At the r2SCAN+rVV10 level, (ZnO)$_{0.54}$(GeO$_2$)$_{0.3}$(WO$_3$)$_{0.16}$ glass (remark: a learned potential made the glass; this method failed its lab check; its conductivities tend to be low) shows a vibrational thermal conductivity at 600 K in the Allen–Feldman model of 0.684 W/(m·K). According to r2SCAN+rVV10, amorphous La39Hf33Zr28 oxynitride with 43% N (remark: a learned potential made the glass; this method failed its lab check; its conductivities tend to be low) has a vibrational thermal conductivity at 100 K in the Allen–Feldman model of 0.392 W/(m·K), a vibrational thermal conductivity at 150 K in the Allen–Feldman model of 0.526 W/(m·K), a vibrational thermal conductivity at 200 K in the Allen–Feldman model of 0.622 W/(m·K), a vibrational thermal conductivity at 250 K in the Allen–Feldman model of 0.690 W/(m·K), a vibrational thermal conductivity at 400 K in the Allen–Feldman model of 0.794 W/(m·K) and a vibrational thermal conductivity at 500 K in the Allen–Feldman model of 0.825 W/(m·K). According to r2SCAN+rVV10, (Al$_2$O$_3$)$_{0.408}$(TiO$_2$)$_{0.592}$ glass (remark: a learned potential made the glass; this method failed its lab check; its conductivities tend to be low) has a vibrational thermal conductivity at 600 K in the Allen–Feldman model of 1.69 W/(m·K). According to r2SCAN+rVV10, SiO$_{0.819}$N$_{0.787}$ glass (remark: a learned potential made the glass; this method failed its lab check; its conductivities tend to be low) has a vibrational thermal conductivity at 100 K in the Allen–Feldman model of 0.456 W/(m·K), a vibrational thermal conductivity at 150 K in the Allen–Feldman model of 0.705 W/(m·K), a vibrational thermal conductivity at 200 K in the Allen–Feldman model of 0.892 W/(m·K), a vibrational thermal conductivity at 250 K in the Allen–Feldman model of 1.03 W/(m·K), a vibrational thermal conductivity at 400 K in the Allen–Feldman model of 1.29 W/(m·K) and a vibrational thermal conductivity at 500 K in the Allen–Feldman model of 1.38 W/(m·K). According to r2SCAN+rVV10, (SiO$_2$)$_{0.974}$(B$_2$O$_3$)$_{0.026}$ glass (remark: a learned potential made the glass; this method failed its lab check; its conductivities tend to be low) has a vibrational thermal conductivity at 100 K in the Allen–Feldman model of 0.471 W/(m·K), a vibrational thermal conductivity at 150 K in the Allen–Feldman model of 0.657 W/(m·K), a vibrational thermal conductivity at 200 K in the Allen–Feldman model of 0.787 W/(m·K), a vibrational thermal conductivity at 250 K in the Allen–Feldman model of 0.882 W/(m·K), a vibrational thermal conductivity at 400 K in the Allen–Feldman model of 1.05 W/(m·K) and a vibrational thermal conductivity at 500 K in the Allen–Feldman model of 1.11 W/(m·K). According to r2SCAN+rVV10, (TiO$_2$)$_{0.92}$(HfO$_2$)$_{0.08}$ glass (remark: a learned potential made the glass; this method failed its lab check; its conductivities tend to be low) has a vibrational thermal conductivity at 100 K in the Allen–Feldman model of 0.507 W/(m·K), a vibrational thermal conductivity at 150 K in the Allen–Feldman model of 0.754 W/(m·K), a vibrational thermal conductivity at 200 K in the Allen–Feldman model of 0.937 W/(m·K), a vibrational thermal conductivity at 250 K in the Allen–Feldman model of 1.07 W/(m·K), a vibrational thermal conductivity at 400 K in the Allen–Feldman model of 1.28 W/(m·K) and a vibrational thermal conductivity at 500 K in the Allen–Feldman model of 1.35 W/(m·K). According to r2SCAN+rVV10, amorphous Al78Hf16Ta6 oxide (remark: a learned potential made the glass; this method failed its lab check; its conductivities tend to be low) has a vibrational thermal conductivity at 600 K in the Allen–Feldman model of 1.43 W/(m·K). At the r2SCAN+rVV10 level, (B$_2$O$_3$)$_{0.7}$(P$_2$O$_5$)$_{0.3}$ glass (remark: a learned potential made the glass; this method failed its lab check; its conductivities tend to be low) shows a vibrational thermal conductivity at 600 K in the Allen–Feldman model of 0.987 W/(m·K). At the r2SCAN+rVV10 level, (Nb$_2$O$_5$)$_{0.439}$(TiO$_2$)$_{0.561}$ glass (remark: a learned potential made the glass; this method failed its lab check; its conductivities tend to be low) shows a vibrational thermal conductivity at 600 K in the Allen–Feldman model of 1.07 W/(m·K). At the r2SCAN+rVV10 level, amorphous Al55Hf45 oxynitride with 46% N (remark: a learned potential made the glass; this method failed its lab check; its conductivities tend to be low) shows a vibrational thermal conductivity at 600 K in the Allen–Feldman model of 1.03 W/(m·K). At the r2SCAN+rVV10 level, Si$_{0.94}$Sr$_{0.06}$O$_{0.48}$N$_{0.974}$ glass (remark: a learned potential made the glass; this method failed its lab check; its conductivities tend to be low) shows a vibrational thermal conductivity at 600 K in the Allen–Feldman model of 1.39 W/(m·K). According to r2SCAN+rVV10, Ga$_{22}$Te$_{53}$S$_{25}$ glass (remark: a learned potential made the glass; the alloy has partly unmixed; this method failed its lab check; its conductivities tend to be low) has a vibrational thermal conductivity at 100 K in the Allen–Feldman model of 0.126 W/(m·K), a vibrational thermal conductivity at 150 K in the Allen–Feldman model of 0.133 W/(m·K), a vibrational thermal conductivity at 200 K in the Allen–Feldman model of 0.136 W/(m·K), a vibrational thermal conductivity at 250 K in the Allen–Feldman model of 0.137 W/(m·K), a vibrational thermal conductivity at 400 K in the Allen–Feldman model of 0.139 W/(m·K) and a vibrational thermal conductivity at 500 K in the Allen–Feldman model of 0.140 W/(m·K). At the r2SCAN+rVV10 level, (La$_2$O$_3$)$_{0.58}$(Al$_2$O$_3$)$_{0.42}$ glass (remark: a learned potential made the glass; this method failed its lab check; its conductivities tend to be low) shows a vibrational thermal conductivity at 100 K in the Allen–Feldman model of 0.386 W/(m·K), a vibrational thermal conductivity at 150 K in the Allen–Feldman model of 0.527 W/(m·K), a vibrational thermal conductivity at 200 K in the Allen–Feldman model of 0.624 W/(m·K), a vibrational thermal conductivity at 250 K in the Allen–Feldman model of 0.691 W/(m·K), a vibrational thermal conductivity at 400 K in the Allen–Feldman model of 0.795 W/(m·K) and a vibrational thermal conductivity at 500 K in the Allen–Feldman model of 0.826 W/(m·K). At the r2SCAN+rVV10 level, Si$_{12}$Te$_{82}$Se$_6$ glass (remark: a learned potential made the glass; this method failed its lab check; its conductivities tend to be low) shows a vibrational thermal conductivity at 100 K in the Allen–Feldman model of 0.115 W/(m·K), a vibrational thermal conductivity at 150 K in the Allen–Feldman model of 0.118 W/(m·K), a vibrational thermal conductivity at 200 K in the Allen–Feldman model of 0.120 W/(m·K), a vibrational thermal conductivity at 250 K in the Allen–Feldman model of 0.120 W/(m·K), a vibrational thermal conductivity at 400 K in the Allen–Feldman model of 0.121 W/(m·K) and a vibrational thermal conductivity at 500 K in the Allen–Feldman model of 0.121 W/(m·K). According to r2SCAN+rVV10, (SiO$_2$)$_{0.851}$(Al$_2$O$_3$)$_{0.064}$(CaO)$_{0.085}$ glass (remark: a learned potential made the glass; this method failed its lab check; its conductivities tend to be low) has a vibrational thermal conductivity at 100 K in the Allen–Feldman model of 0.469 W/(m·K), a vibrational thermal conductivity at 150 K in the Allen–Feldman model of 0.651 W/(m·K), a vibrational thermal conductivity at 200 K in the Allen–Feldman model of 0.778 W/(m·K), a vibrational thermal conductivity at 250 K in the Allen–Feldman model of 0.869 W/(m·K), a vibrational thermal conductivity at 400 K in the Allen–Feldman model of 1.03 W/(m·K) and a vibrational thermal conductivity at 500 K in the Allen–Feldman model of 1.09 W/(m·K). At the r2SCAN+rVV10 level, (HfO$_2$)$_{0.88}$(TiO$_2$)$_{0.12}$ glass (remark: a learned potential made the glass; this method failed its lab check; its conductivities tend to be low) shows a vibrational thermal conductivity at 100 K in the Allen–Feldman model of 0.413 W/(m·K), a vibrational thermal conductivity at 150 K in the Allen–Feldman model of 0.576 W/(m·K), a vibrational thermal conductivity at 200 K in the Allen–Feldman model of 0.704 W/(m·K), a vibrational thermal conductivity at 250 K in the Allen–Feldman model of 0.798 W/(m·K), a vibrational thermal conductivity at 400 K in the Allen–Feldman model of 0.952 W/(m·K) and a vibrational thermal conductivity at 500 K in the Allen–Feldman model of 1.00 W/(m·K). At the r2SCAN+rVV10 level, Hf$_{0.62}$Sr$_{0.38}$O$_{1.178}$N$_{0.295}$ glass (remark: a learned potential made the glass; this method failed its lab check; its conductivities tend to be low) shows a vibrational thermal conductivity at 600 K in the Allen–Feldman model of 0.757 W/(m·K). At the r2SCAN+rVV10 level, Si$_{17}$C$_{65}$N$_{11}$H$_7$ glass (at.%, ρ = 2.891 g/cm³) (remark: a learned potential made the glass; the alloy has partly unmixed; this method failed its lab check; its conductivities tend to be low) shows a vibrational thermal conductivity at 600 K in the Allen–Feldman model of 2.01 W/(m·K). At the r2SCAN+rVV10 level, amorphous Ti51Nb35Ta14 oxide (remark: a learned potential made the glass; this method failed its lab check; its conductivities tend to be low) shows a vibrational thermal conductivity at 100 K in the Allen–Feldman model of 0.426 W/(m·K), a vibrational thermal conductivity at 150 K in the Allen–Feldman model of 0.604 W/(m·K), a vibrational thermal conductivity at 200 K in the Allen–Feldman model of 0.732 W/(m·K), a vibrational thermal conductivity at 250 K in the Allen–Feldman model of 0.825 W/(m·K), a vibrational thermal conductivity at 400 K in the Allen–Feldman model of 0.980 W/(m·K) and a vibrational thermal conductivity at 500 K in the Allen–Feldman model of 1.03 W/(m·K). According to r2SCAN+rVV10, Si$_{0.72}$Mg$_{0.28}$O$_{0.86}$N$_{0.573}$ glass (remark: a learned potential made the glass; this method failed its lab check; its conductivities tend to be low) has a vibrational thermal conductivity at 100 K in the Allen–Feldman model of 0.497 W/(m·K), a vibrational thermal conductivity at 150 K in the Allen–Feldman model of 0.750 W/(m·K), a vibrational thermal conductivity at 200 K in the Allen–Feldman model of 0.933 W/(m·K), a vibrational thermal conductivity at 250 K in the Allen–Feldman model of 1.06 W/(m·K), a vibrational thermal conductivity at 400 K in the Allen–Feldman model of 1.29 W/(m·K) and a vibrational thermal conductivity at 500 K in the Allen–Feldman model of 1.37 W/(m·K). At the r2SCAN+rVV10 level, Ge$_{36}$Si$_{17}$Sb$_{16}$Te$_{31}$ glass (remark: a learned potential made the glass; this method failed its lab check; its conductivities tend to be low) shows a vibrational thermal conductivity at 600 K in the Allen–Feldman model of 0.165 W/(m·K). According to r2SCAN+rVV10, (Nb$_2$O$_5$)$_{0.361}$(BaO)$_{0.367}$(SiO$_2$)$_{0.272}$ glass (remark: a learned potential made the glass; this method failed its lab check; its conductivities tend to be low) has a vibrational thermal conductivity at 100 K in the Allen–Feldman model of 0.322 W/(m·K), a vibrational thermal conductivity at 150 K in the Allen–Feldman model of 0.416 W/(m·K), a vibrational thermal conductivity at 200 K in the Allen–Feldman model of 0.480 W/(m·K), a vibrational thermal conductivity at 250 K in the Allen–Feldman model of 0.528 W/(m·K), a vibrational thermal conductivity at 400 K in the Allen–Feldman model of 0.609 W/(m·K) and a vibrational thermal conductivity at 500 K in the Allen–Feldman model of 0.636 W/(m·K). At the r2SCAN+rVV10 level, (ZnO)$_{0.59}$(SiO$_2$)$_{0.21}$(WO$_3$)$_{0.2}$ glass (remark: a learned potential made the glass; this method failed its lab check; its conductivities tend to be low) shows a vibrational thermal conductivity at 600 K in the Allen–Feldman model of 0.664 W/(m·K). According to r2SCAN+rVV10, Ge$_{30}$As$_{12}$Sb$_{13}$Te$_{45}$ glass (remark: a learned potential made the glass; this method failed its lab check; its conductivities tend to be low) has a vibrational thermal conductivity at 100 K in the Allen–Feldman model of 0.142 W/(m·K), a vibrational thermal conductivity at 150 K in the Allen–Feldman model of 0.148 W/(m·K), a vibrational thermal conductivity at 200 K in the Allen–Feldman model of 0.151 W/(m·K), a vibrational thermal conductivity at 250 K in the Allen–Feldman model of 0.152 W/(m·K), a vibrational thermal conductivity at 400 K in the Allen–Feldman model of 0.153 W/(m·K) and a vibrational thermal conductivity at 500 K in the Allen–Feldman model of 0.154 W/(m·K). According to r2SCAN+rVV10, amorphous Sn58In31Ge11 oxide (remark: a learned potential made the glass; this method failed its lab check; its conductivities tend to be low) has a vibrational thermal conductivity at 100 K in the Allen–Feldman model of 0.427 W/(m·K), a vibrational thermal conductivity at 150 K in the Allen–Feldman model of 0.563 W/(m·K), a vibrational thermal conductivity at 200 K in the Allen–Feldman model of 0.658 W/(m·K), a vibrational thermal conductivity at 250 K in the Allen–Feldman model of 0.725 W/(m·K), a vibrational thermal conductivity at 400 K in the Allen–Feldman model of 0.830 W/(m·K) and a vibrational thermal conductivity at 500 K in the Allen–Feldman model of 0.863 W/(m·K). At the r2SCAN+rVV10 level, Ge$_8$P$_7$Se$_{54}$S$_{31}$ glass (remark: a learned potential made the glass; this method failed its lab check; its conductivities tend to be low) shows a vibrational thermal conductivity at 600 K in the Allen–Feldman model of 0.128 W/(m·K). At the r2SCAN+rVV10 level, amorphous Ge19Te44S37 (remark: a learned potential made the glass; the alloy has partly unmixed; this method failed its lab check; its conductivities tend to be low) shows a vibrational thermal conductivity at 600 K in the Allen–Feldman model of 0.141 W/(m·K). According to r2SCAN+rVV10, Ag$_5$As$_{37}$S$_{58}$ glass (remark: a learned potential made the glass; this method failed its lab check; its conductivities tend to be low) has a vibrational thermal conductivity at 100 K in the Allen–Feldman model of 0.166 W/(m·K), a vibrational thermal conductivity at 150 K in the Allen–Feldman model of 0.184 W/(m·K), a vibrational thermal conductivity at 200 K in the Allen–Feldman model of 0.193 W/(m·K), a vibrational thermal conductivity at 250 K in the Allen–Feldman model of 0.198 W/(m·K), a vibrational thermal conductivity at 400 K in the Allen–Feldman model of 0.204 W/(m·K) and a vibrational thermal conductivity at 500 K in the Allen–Feldman model of 0.206 W/(m·K). At the r2SCAN+rVV10 level, (HfO$_2$)$_{0.682}$(Al$_2$O$_3$)$_{0.091}$(ZrO$_2$)$_{0.182}$(La$_2$O$_3$)$_{0.045}$ glass (remark: a learned potential made the glass; this method failed its lab check; its conductivities tend to be low) shows a vibrational thermal conductivity at 100 K in the Allen–Feldman model of 0.390 W/(m·K), a vibrational thermal conductivity at 150 K in the Allen–Feldman model of 0.548 W/(m·K), a vibrational thermal conductivity at 200 K in the Allen–Feldman model of 0.671 W/(m·K), a vibrational thermal conductivity at 250 K in the Allen–Feldman model of 0.762 W/(m·K), a vibrational thermal conductivity at 400 K in the Allen–Feldman model of 0.911 W/(m·K) and a vibrational thermal conductivity at 500 K in the Allen–Feldman model of 0.957 W/(m·K). At the r2SCAN+rVV10 level, Si$_{58}$C$_{19}$O$_7$H$_{16}$ glass (ρ = 2.481 g/cm³) (remark: a learned potential made the glass; this method failed its lab check; its conductivities tend to be low) shows a vibrational thermal conductivity at 600 K in the Allen–Feldman model of 0.849 W/(m·K). According to r2SCAN+rVV10, amorphous Si90N10 at 2.432 g/cm³ (remark: a learned potential made the glass; this method failed its lab check; its conductivities tend to be low) has a vibrational thermal conductivity at 100 K in the Allen–Feldman model of 0.444 W/(m·K), a vibrational thermal conductivity at 150 K in the Allen–Feldman model of 0.591 W/(m·K), a vibrational thermal conductivity at 200 K in the Allen–Feldman model of 0.675 W/(m·K), a vibrational thermal conductivity at 250 K in the Allen–Feldman model of 0.725 W/(m·K), a vibrational thermal conductivity at 400 K in the Allen–Feldman model of 0.792 W/(m·K) and a vibrational thermal conductivity at 500 K in the Allen–Feldman model of 0.809 W/(m·K). At the r2SCAN+rVV10 level, (In$_2$O$_3$)$_{0.621}$(Ga$_2$O$_3$)$_{0.103}$(SnO$_2$)$_{0.155}$(ZnO)$_{0.121}$ glass (remark: a learned potential made the glass; this method failed its lab check; its conductivities tend to be low) shows a vibrational thermal conductivity at 600 K in the Allen–Feldman model of 0.864 W/(m·K).